Computed values

formula, case, theory, remark, result
Cl on O's site in a stack of amorphous Al2O3 between Mo(110) electrodes, "1.8 Å from the electrode's outer plane at interface 1, at a site bonded to 1 Al + 3 Mo, 8.9×10¹³ per cm²", r2SCAN, one site in one model; includes another atom's leaving its site, "defect-to-electrode electron transfer (Bader charge analysis) 0.30; nearest-neighbour distance of the Cl atom (Cl–Mo) 2.39 Å; q_B(Cl), the net Bader charge -0.68 e"
low-density amorphous InGaZnO4 (5.24 g/cm³), "O atom (bonded to 2 In and 1 Ga; 3.20 Å from the defect) at an O vacancy (charge +2; the missing O was bonded to 1 Ga and 2 Zn; nearest metals Zn at 1.9 Å, Zn at 2.0 Å, Ga at 2.2 Å, Zn at 3.3 Å and Ga at 3.5 Å)", LAK on r²SCAN geometries, such values missed their lab check; a learned potential made the glass, electric quadrupole coupling constant C_Q of the O-17 nucleus 4.64 MHz
gas-phase reaction CHCCHCO → CHCCH + CO, -, optB88-vdW//PBE0-D3(BJ), not checked against measurements, 298 K enthalpy of reaction 234.1 kJ/mol
N on O's site in amorphous In-Ga-Zn oxide (In:Ga:Zn = 1:4:1), "at an O site originally bonded to Ga at 1.82 Å, Zn at 1.96 Å, In at 2.08 Å, Fermi level at the conduction band minimum, against ½N2 and ½O2", HSE06, "a learned potential made the glass; not checked against measurements, and a related check on crystals missed; one site in one model", charged-state formation energy (q = +1) 6.01 eV; charged-state formation energy (q = -1) 4.01 eV